{"compound": "GaAs (gallium(III) arsenide)", "space_group": "F4̄3m, No. 216", "system": "C_As at the As core of the vacancy-type Frank partial dislocation, (111) stacking fault bounded by a 1/3⟨111⟩ partial running along ⟨110⟩, minimum-energy core found, linear defect density 1 per 16.0 Å", "method": "HSE06 on r2SCAN geometries", "remark": "the same calculation in r2SCAN missed its lab check in Si; includes the potential of a charged line, which depends on the cell", "Eb to the dislocation (q = -1, Eb > 0 attractive) [eV]": 0.55}
{"compound": "InP", "space_group": "F-43m", "system": "interstitial O at the P core of the 30° Shockley partial, Burgers vector 1/6⟨112⟩, line along ⟨110⟩, glide plane (111), core structure: glide set, with its core atoms paired along the line, one defect per 16.7 Å of line", "method": "HSE06 on r2SCAN geometries", "remark": "the same calculation in r2SCAN missed its lab check in Si", "dislocation binding energy for a Fermi level 0.55 eV above the valence band maximum, positive if attractive [eV]": 0.87, "dislocation binding energy for a Fermi level 1.29 eV above the valence band maximum, positive if attractive [eV]": 1.25}
{"compound": "CdTe (cadmium telluride)", "space_group": "F4̄3m, No. 216", "system": "S substituting for Te at the Te core of a 30° Shockley partial, Burgers vector 1/6⟨112⟩, line direction ⟨110⟩, glide plane (111), lowest-energy core found, one defect per 18.5 Å of line", "method": "dielectric-dependent r2SCAN hybrid on r2SCAN geometries", "remark": "the same calculation in r2SCAN missed its lab check in Si", "Eb to the dislocation (q = 0, Eb > 0 attractive) [eV]": 0.16}
{"compound": "SiC (silicon carbide)", "space_group": "P6₃mc, No. 186", "system": "Si_C at the C core of the vacancy-type Frank partial dislocation, 4H, 1/4[0001] Burgers vector, ⟨11-20⟩ line, (0001) fault, lowest core configuration found, one defect per 12.3 Å of dislocation line", "method": "DFT (r2SCAN)", "remark": "this method missed its lab check in Si", "dislocation binding energy for a Fermi level 0.57 eV above the valence band maximum, positive if attractive [eV]": 4.64, "dislocation binding energy for a Fermi level 1.74 eV above the valence band maximum, positive if attractive [eV]": 4.33}
{"compound": "Ge (germanium)", "space_group": "Fd3̄m, No. 227", "system": "substitutional Au on the Ge site at the 30° Shockley partial dislocation, Burgers vector 1/6⟨112⟩, line along ⟨110⟩, glide plane (111), core structure: glide set, with its core atoms paired along the line, one defect per 16.1 Å of line", "method": "HSE06 on r2SCAN geometries", "remark": "the same calculation in r2SCAN missed its lab check in Si; an electronic state is unsure", "Eb to the dislocation (q = -1, Eb > 0 attractive) [eV]": 1.45}
{"compound": "GaN (gallium(III) nitride)", "space_group": "P6₃mc, No. 186", "system": "oxygen on the nitrogen sublattice at a threading edge dislocation with b = 1/3⟨11-20⟩, Burgers vector 1/3⟨11-20⟩, line along [0001], glide plane (1-100), core structure: 8 ring, one defect per 10.4 Å of line", "method": "dielectric-dependent r2SCAN hybrid on r2SCAN geometries", "remark": "the same calculation in r2SCAN missed its lab check in Si; the clean core has a lower form, which was corrected for", "Eb to the dislocation (q = +1, Eb > 0 attractive) [eV]": 1.19}
{"compound": "Si", "space_group": "Fd-3m", "system": "interstitial Ge at the Lomer edge dislocation, Burgers vector 1/2⟨110⟩, line along ⟨110⟩, glide plane (001), core structure: 5/7 ring, one defect per 15.4 Å of line", "method": "DFT (r2SCAN)", "remark": "this method missed its lab check; the crystal between the cell's cores is strongly sheared", "defect–dislocation binding energy at midgap EF, q = 0 at the core and q = +2 in the bulk, positive for attraction [eV]": 2.42, "Eb to the dislocation (q = 0, Eb > 0 attractive) [eV]": 2.48, "Eb to the dislocation (q = -1, Eb > 0 attractive) [eV]": 2.88}
{"compound": "Ta (tantalum metal)", "space_group": "Im3̄m, No. 229", "system": "Ta-site S impurity at the mixed dislocation (b = 1/2⟨111⟩, character angle 71°), b = 1/2⟨111⟩, ξ ∥ ⟨111⟩, (110) glide plane, defect repeated periodically every 8.5 Å along the line", "method": "DFT (PBEsol)", "remark": "the same calculation in r2SCAN missed its lab check", "dislocation binding energy Eb (Eb > 0 means attraction) [eV]": 1.79}